First-principles data

compound  case  theory  E$_{HOMO}$ − E$_{vac}$ of the slab before the reaction step [eV]  vacuum-aligned lowest empty level of the slab before the surface reaction [eV]  out-of-plane dipole moment change per cell from the starting surface to the transition state (outward positive) [e Å]
α-cristobalite SiO2(101) with 4.9 single silanols per nm²  reaction O-BF2* + H2O → O-BF(OH)* + HF (co-reactant's ligand exchange; following O-H* + BF3 → O-BF2* + HF; the grafted B is bonded to one O of the surface), 1.63 nm² cell  r²SCAN+rVV10  -8.43  -1.67  0.16